Simulation summary

Q: What does r²SCAN on r²SCAN+rVV10 geometries give for a surface C atom (bonded to 3 H, and to W of the adsorbate; 1.2 Å above the adsorbate-free surface's top heavy atom) beside reacted WF6 (split into CH3F5W (with CH3 from the slab, with no bond to the surface) and F (on Si)) on α-cristobalite SiO2(101) with 4.9 Si-CH3 per nm² (coverage 0.61 per nm²) (remark: other products may be lower)?
A: The net Bader charge of the carbon atom in the ground state is -0.34 e and the q_Bader(C) with the core hole (hole charge included) is -1.21 e.

Q: What does r²SCAN on r²SCAN+rVV10 geometries give for a C atom (bonded to 3 H and Si; one of 3 alike) of intact adsorbed SiHMe3 on pristine (001) facet of C54-type TiSi₂ (0.64 nm⁻² coverage) (remark: the thin slab distorts; the surface is metastable, as it has a lower form; at best metastable, as a reacted form is lower; the hole is probably overscreened in this small cell)?
A: The q_Bader(C) with the core hole (hole charge included) is -1.45 e and the extra electrons in the adsorbate's Bader volumes with the core hole relative to the ground state (overestimate of charge transfer) is 0.30.

Q: What does r²SCAN on r²SCAN+rVV10 geometries give for a C atom (in C10H24MoN3; bonded to 3 H and N; one of 2 alike) of the adsorbed product of the step Si-H* + Mo(NtBu)2(NMe2)2 → Si-Mo(NtBu)2(NMe2)* + HNMe2 on H/Si(100)-(2×1) (1 ML, one H per dimer atom) (0.85 nm⁻² coverage) (remark: the product may have lower forms)?
A: The net Bader charge of the carbon atom in the ground state is 0.34 e, the q_Bader(C) with the core hole (hole charge included) is -0.75 e and the extra electrons in the adsorbate's Bader volumes with the core hole relative to the ground state (overestimate of charge transfer) is 0.21.

Q: What does r2SCAN give for S on Si's site in 4H-SiC (P63mc) (4H polytype, charge +2, on the Si site with 4 C at 1.88 to 1.89 Å)?
A: The average net Bader charge of 4 carbon atoms at a distance of 1.8 Å from the defect centre is -1.87 e and the average net Bader charge of 11 silicon atoms at a distance of 3.1 Å from the defect centre is 2.73 e.

Q: What does r²SCAN on r²SCAN+rVV10 geometries give for a C atom (bonded to O and Mo; one of 3 alike) of intact adsorbed Mo(CO)6 on pristine iridium (111) substrate (0.98 nm⁻² coverage) (remark: at best metastable, as a reacted form is lower)?
A: The net Bader charge of the carbon atom in the ground state is 0.92 e, the q_Bader(C) with the core hole (hole charge included) is 0.28 e, the extra electrons in the adsorbate's Bader volumes with the core hole relative to the ground state (overestimate of charge transfer) is 0.87 and the highest minus lowest initial-state C 1s core-level shift (CLS) among like atoms is 0.07 eV.

Q: What does r²SCAN on r²SCAN+rVV10 geometries give for a C atom (bonded to 3 H and C) of intact adsorbed EtOH on structurally distorted (100)-oriented cubic TaN with a bare surface (0.65 nm⁻² coverage) (remark: the thin slab distorts; the surface is metastable, as it has a lower form)?
A: The net Bader charge of the carbon atom in the ground state is 0.01 e.

Q: What does r²SCAN on r²SCAN+rVV10 geometries give for a C atom (bonded to 3 H and C) of intact adsorbed acetic acid on pristine rhodium (111) substrate (1.01 nm⁻² coverage)?
A: The net Bader charge of the carbon atom in the ground state is 0.07 e.

Task: estimate the r²SCAN on r²SCAN+rVV10 geometries result for a C atom (bonded to 3 H and C) of intact adsorbed EtCOOH on clean (100) surface of TiN (0.86 nm⁻² coverage) (remark: at best metastable, as a reacted form is lower; the hole is probably overscreened in this small cell; a charge-transfer final state, so the main line may lie higher).
Answer: q_Bader(C) with the core hole (hole charge included) -1.18 e and extra electrons in the adsorbate's Bader volumes with the core hole relative to the ground state (overestimate of charge transfer) 0.79